First-principles data

r2SCAN predicts that Sc3AlO (Pm-3m) has a least plasma energy over polarisations of 3.72 eV, a ratio of the second-greatest to the greatest of the three principal plasma energies of 1, a share of sunlight that a flat surface absorbs of 48 %, a transmittance of daylight through a film 10 nm thick of 18 %, a plasmonic quality −ε1/ε2 at 633 nm of 0.00 and a reflectance at 633 nm of 57 %.
the Bethe-Salpeter equation (on r2SCAN's bands) gives Sm(OH)3 (P6_3/m) a binding energy of the lowest singlet exciton by the Bethe-Salpeter equation of 0.655 eV, a best-polarised oscillator strength of the first bright exciton of 3.7 per nm³, a total oscillator strength of the first bright exciton of 1.24 per nm³, a separation of the lowest singlet from the first that isn't dark of 0.000 meV and a height of the first bright exciton above the lowest singlet of 0.000 meV.
r2SCAN gives ZnAl10O16 (R3m) a computed band gap of 5.3 eV.
r2SCAN predicts that PtCuGa4 (P4/mmm) has a volume of 17 Å³/atom.
HSE06 predicts that sodium orthothioborate (Na3BS3) (C2/c) has a computed least direct gap of 3.72 eV.
a calculation of effective masses (r2SCAN on HSE06's structure, without spin-orbit coupling) predicts that Ca4Nb2O9 (P-3c1) (remark: or more) has a hole mass in the heaviest direction of 50 mₑ.
Boltzmann equation in r2SCAN+rVV10 predicts that CsAgZrTe3 (P2_1/m) has a share of the lattice thermal conductivity that is tunnelling between modes in r2SCAN with dispersion forces at 300 K of 11.75 %, a ratio of the best direction's lattice thermal conductivity to the worst's at 300 K by the Boltzmann equation in r2SCAN of 3.63, a lattice thermal conductivity in its worst direction at 300 K by the Boltzmann equation in r2SCAN of 0.42 W/(m K), a mean width of the phonons, as a share of their frequency, in r2SCAN with dispersion forces at 300 K of 3.9 % and a mean lattice thermal conductivity at 300 K by the Boltzmann equation in r2SCAN of 0.93 W/(m K).
r2SCAN predicts that delafossite AgScO2 (elements: metals) has an energy of the cheapest swap of two unlike atoms of 5.05 eV.